DFT results

Compound & Symmetry & System & Theory & Remark & Result & observed \\
\hline
ZrTe4 & P21/m & - & r²SCAN & - & average volume per atom 36 Å3/atom & - \\
ordered In$_{0.5}$Al$_{0.5}$Sb & P$\bar{4}$m2 & - & HSE06 & - & calculated minimum direct energy gap 1.27 eV & - \\
vanadium monoxide & Pmmn & - & HSE06 & without scattering by spins & phonon thermal conductivity along a at 300 K from the BTE with HSE06 force constants 67.91 W m-1 K-1; phononic thermal conductivity κ$_{ph}$ parallel to the crystallographic b axis at 300 K from the BTE at the HSE06 level 57.90 W m-1 K-1; lattice thermal conductivity along the c axis at 300 K (BTE, HSE06) 49.50 W m-1 K-1; Tr(κ$_{L}$)/3 of the isotope-pure crystal at 300 K from the phonon Boltzmann equation with HSE06 58.47 W m-1 K-1; largest principal value of the lattice thermal conductivity tensor at 300 K (HSE06, phonon BTE) 67.91 W m-1 K-1 & - \\
Cu$_{2}$PSe$_{3}$ (010) surface & Imm2 & - & r²SCAN & - & surface energy per unit area 0.3 J/m2 & - \\
ordered In$_{0.75}$Ga$_{0.25}$Sb & P$\bar{4}$3m & - & HSEsol & - & calculated E$_{gap}$ 0.4 eV & - \\
Ba$_{3}$Pd$_{6}$Tl$_{5}$ & Immm & - & derived from Eliashberg theory (on r2SCAN's linear response, with PBEsol's spin-orbit correction) & - & defect-free depairing current density j$_{dp}$ 2.11 MA/cm² & - \\
α-AlF3 & R-3c & - & HSE06 & - & calculated E$_{gap}$ 10.5 eV & band gap = 11.0 eV (approximate value) \\
Y$_{3}$Zr$_{2}$N$_{4}$ & C2/m & - & r²SCAN & - & formation enthalpy -1.7 eV per atom & - \\
molybdenum sulfide selenide & P$\bar{3}$m1 & - & HSE06+D3 & - & net magnetization 0.0 Bohr magnetons per atom & - \\
Zn$_{2}$ScSbO$_{6}$ & R3 & - & HSE06 & - & calculated E$_{gap}$ 4.6 eV & - \\
Sc$_{2}$ZrCd & P4/mmm & - & r²SCAN & - & bulk elastic modulus 71 GPa & - \\
MgHg$_{2}$Te$_{3}$ & Cc & temperature: 300 & PBEsol & - & c-axis lattice thermal conductivity at 300 K (BTE, PBEsol) 0.80 W m-1 K-1 & - \\
Zr$_{5}$C$_{4}$N & R$\bar{3}$m & - & r²SCAN & - & bulk elastic modulus 235 GPa & - \\
ordered Hg$_{0.8}$Zn$_{0.2}$Te & R3m & - & r2SCAN+rVV10 & - & calculated density 7.49 g/cm^3; decomposition energy ΔE$_{d}$ (compound minus competing phases) 14 meV atom⁻¹; cohesive energy of the solid 1.94 eV per atom & - \\
Ti$_{3}$SnO$_{8}$ & Immm & - & the Bethe-Salpeter equation (on r2SCAN's bands) & - & BSE binding energy of the lowest singlet exciton 0.297 eV; singlet–triplet exchange splitting of the lowest exciton 11.0 meV; E(first non-dark singlet) − E(S$_{1}$) 161 meV & - \\
TiGeTe$_{6}$ & C2/m & - & r2SCAN+rVV10 & - & shear modulus 16 GPa; E-modulus 39 GPa & - \\